Simulation summary

Task: estimate the r2SCAN with the gap of HSE06, with independent particles result for orthorhombic Sr3MoN4 (space group #61).
Answer: highest principal long-wave refractive index 2.31 and energy of the single oscillator that stands for its dispersion 6.3 eV

Q: What does r2SCAN with the gap of HSE06, with independent particles give for orthorhombic Os2Si3 (space group #60)?
A: The highest principal long-wave refractive index is 4.08 and the energy of the single oscillator that stands for its dispersion is 4.3 eV.

Q: What does r2SCAN with the gap of HSE06, with independent particles give for Sr3Ta2O8 (space group R-3m)?
A: The highest principal long-wave refractive index is 1.87 and the energy of the single oscillator that stands for its dispersion is 10.6 eV.

Q: What does r2SCAN with the gap of HSE06, with independent particles give for triclinic LiNb2O5 (space group #1)?
A: The highest principal long-wave refractive index is 2.88 and the energy of the single oscillator that stands for its dispersion is 2.6 eV.

Task: estimate the r2SCAN with the gap of HSE06, with independent particles result for rhombohedral BiScTe3 (space group #160).
Answer: highest principal long-wave refractive index 3.84 and energy of the single oscillator that stands for its dispersion 2.8 eV

Task: estimate the r2SCAN with the gap of HSE06, with independent particles result for normal spinel MgAl2O4.
Answer: highest principal long-wave refractive index 1.67 and energy of the single oscillator that stands for its dispersion 14.0 eV

Task: estimate the r2SCAN with the gap of HSE06, with independent particles result for LaTiTaO6 (space group Pna21).
Answer: highest principal long-wave refractive index 2.23 and energy of the single oscillator that stands for its dispersion 7.7 eV

Task: estimate the r2SCAN with the gap of HSE06, with independent particles result for rhombohedral ScInTe3 (space group #160).
Answer: highest principal long-wave refractive index 3.07 and energy of the single oscillator that stands for its dispersion 3.5 eV

Q: What does r2SCAN with the gap of HSE06, with independent particles give for rhombohedral BaZr(BO3)2 (space group #167)?
A: The highest principal long-wave refractive index is 1.80 and the energy of the single oscillator that stands for its dispersion is 11.0 eV.

Q: What does r2SCAN with the gap of HSE06, with independent particles give for orthorhombic LiBaYTe3 (space group #63)?
A: The highest principal long-wave refractive index is 2.64 and the energy of the single oscillator that stands for its dispersion is 4.5 eV.

Task: estimate the r2SCAN with the gap of HSE06, with independent particles result for β-Al2TiO5 (space group Cmcm).
Answer: highest principal long-wave refractive index 1.96 and energy of the single oscillator that stands for its dispersion 9.2 eV

Q: What does r2SCAN with the gap of HSE06, with independent particles give for La3NbO7 (space group Cmcm)?
A: The highest principal long-wave refractive index is 2.10 and the energy of the single oscillator that stands for its dispersion is 8.7 eV.